With DFT (r2SCAN), we obtain for KSrNbBiO6 (F-43m) a formation energy of -2.35 eV per atom.
Calculations on Cu$_2$InAlO$_4$ (P$\bar{3}$m1, No. 164) with SCAN (remark: doubtful: it includes the strain energy of another functional's geometry) yield a formation energy of -1.75 eV per atom.
With DFT (r2SCAN), we obtain for Nb$_2$SiAs (P6$_3$/mmc, No. 194) a formation energy of -0.54 eV per atom.
Calculations on hafnium germanate (P$\bar{4}$m2, No. 115) with DFT (PBE) yield a formation energy of -2.27 eV per atom.
Calculations on Ba$_4$HfZr$_3$O$_{12}$ (Im$\bar{3}$m, No. 229) with r²SCAN+rVV10 (remark: doubtful: it includes the strain energy of another functional's geometry) yield a formation energy of -3.71 eV per atom.
Calculations on HfTiI$_8$ (P2, No. 3) with DFT (PBE) (remark: doubtful: it includes the strain energy of another functional's geometry) yield a formation energy of -1.03 eV per atom.
Calculations on NbTiSi$_4$ (F222, No. 22) with optB88-vdW (remark: doubtful: it includes the strain energy of another functional's geometry) yield a formation energy of -0.41 eV per atom.
With SevenNet-0 (machine-learned potential), we obtain for a 2D slab of indium(I) chloride a formation energy of -0.88 eV per atom.
With PET-OMat-S (machine-learned potential), we obtain for copper chromium diselenide (R$\bar{3}$m, No. 166) a formation energy of -0.24 eV per atom.
Calculations on copper gallium telluride (P4/mmm, No. 123) with DFT (r2SCAN) yield a formation energy of -0.08 eV per atom. When CuGaTe2 (I-42d) is measured, the formation enthalpy is -168.2 kJ/mol.
Calculations on MnFeNi$_2$ (Cmmm, No. 65) with PET-OMat-S (machine-learned potential) yield a formation energy of -0.02 eV per atom.
With DFT (PBE), we obtain for MnFe$_2$Co (P$\bar{6}$m2, No. 187) (remark: doubtful) a formation energy of 0.05 eV per atom.
Calculations on WMo$_3$Se$_8$ (Pmm2, No. 25) with DFT-LDA (remark: doubtful: it includes the strain energy of another functional's geometry) yield a formation energy of -0.69 eV per atom.
Calculations on NbSiC$_2$ (P6$_3$mc, No. 186) with DFT (PBE) yield a formation energy of 0.10 eV per atom.
Calculations on ZrTaC$_2$ (P4/mmm, No. 123) with SevenNet-0 (machine-learned potential) yield a formation energy of -0.76 eV per atom.
With DFT (PBEsol), we obtain for HfWO4 (I-4m2) a formation energy of -2.52 eV per atom.